DFT results

Formula  Symmetry  Theory  Remark  Computed band gap [eV]
trigonal CdZn2O3  P3m1, trigonal  AM05  doubtful: the gap is so narrow that the bands may be crossed or inverted  0.10
rhombohedral GdPtAl4Ge2  R-3m, rhombohedral  r2SCAN meta-GGA  -  0.00
ZrSn3S7Se  R3m  HSE06 hybrid DFT  -  1.43
trigonal VTi2S2Se4  P3m1, trigonal  HSE06+D3(BJ)  -  0.00